DFT results

PbICl (lead chloroiodide), nanosheet by HSEsol (remark: doubtful) → CBM depth below vacuum 3.76 eV
BSb, (110) film, about 8 Å thick, with P for the outermost Sb by LDA → CBM depth below vacuum 5.06 eV
SnS (tin(II) sulfide) (space group #62), (110) face, 7.5-Å-thick slab by PBEsol → CBM depth below vacuum 4.14 eV [lab value: SnS (Pnma): electron affinity = 3.65 eV (single crystal, 300 K, XPS and IPES)]
Hf2Zr2Te3Se3S2, sheet by r2SCAN → CBM depth below vacuum 5.03 eV
anti-CdCl2-type cesium monoxide, (11$\bar{2}$0) face, 6.2-Å-thick slab by optB88-vdW → CBM depth below vacuum 1.93 eV [lab value: Cs2O (R-3m): electron affinity = 0.6 eV (n-type)]
zinc-blende cadmium(II) oxide, (110) face, 7.2-Å-thick slab by PBEsol → CBM depth below vacuum 5.17 eV
MgSiO3 (space group R3c), (11-20) surface, 9.7 Å film by HSE06@PBE → CBM depth below vacuum 2.29 eV
ZrPCl (space group #156), nanosheet, 1L nanosheet by LDA (remark: doubtful) → CBM depth below vacuum 3.89 eV
HfZrS$_{2}$Se$_{2}$, nanosheet by rSCAN → CBM depth below vacuum 5.33 eV
AgPS$_{3}$ (space group #12), (010) face, 10.1-Å-thick slab by RPBE → CBM depth below vacuum 3.54 eV
MoSe$_{2}$ (molybdenum(IV) selenide), nanosheet by PBEsol → CBM depth below vacuum 3.77 eV
Cd$_{4}$S$_{3}$Te (space group #166), (11$\bar{2}$0) face, 3.9-Å-thick slab by PBEsol → CBM depth below vacuum 4.17 eV
Li$_{3}$As (trilithium arsenide) (space group #191), (11$\bar{2}$0) face, 6.8-Å-thick slab by HSE06@PBE → CBM depth below vacuum 3.16 eV
R8 elemental tin, (11$\bar{2}$0) face, H-capped slab of thickness 12.7 Å by r2SCAN → CBM depth below vacuum 4.20 eV
MgZnO$_{2}$ (space group #156), (11$\bar{2}$0) face, 8.2-Å-thick slab by HSE06@PBE → CBM depth below vacuum 3.44 eV
YLuV2O8 (space group I-4m2), (100) surface, 3.6 Å film by PBE → CBM depth below vacuum 3.85 eV